{"formula": "Li2CdSnS4", "sg": "C2", "xc": "r²SCAN+rVV10", "net spin moment [μ_B/atom]": 0.00}
{"formula": "tantalum pentoxide", "sg": "C222₁, No. 20", "xc": "DFT-r2SCAN", "incompressibility [GPa]": 210}
{"formula": "NaMg₂Hf₃", "sg": "P6̄m2, No. 187", "xc": "r²SCAN+rVV10", "net spin moment [μ_B/atom]": 0.00}
{"formula": "Nb₃S₅", "sg": "P4₂/n, No. 86", "xc": "DFT-r2SCAN", "mass density [g/cm3]": 4.82, "decomposition energy (negative if stable) [meV atom⁻¹]": 155, "cohesive energy [eV/atom]": 5.41, "total DOS at the Fermi energy [per eV per atom]": 0.45}